Simulation summary

orthorhombic BeSiN2 [Pna21], (010) surface, 5.7 Å film by r2SCAN => surface energy 2.4 J/m²
Na2YInI6 [R3], neutral Na vacancy (site 1 of 2), 30-atom cell, from the pure elements by MACE-MPA-0 (machine-learned potential) => formation energy E$_f$ 2.2 eV
ordered GaAs$_{0.125}$Sb$_{0.875}$ [Amm2], neutral antimony vacancy (V$_{\mathrm{Sb}}$) (site 2 of 4), 32-atom simulation cell, with respect to the elemental phases by HSE06 => formation energy E$_f$ 3.2 eV
intermetallic NiAu$_3$ [P4/mmm], lithium incorporated on the gold sublattice (Li$_{\mathrm{Au}}$) (next to 12 Au), sublattice concentration 1/24 by r2SCAN+SOC (remark: doubtful: it includes the strain energy of another functional's geometry) => substitution energy E$_{sub}$ -1.4 eV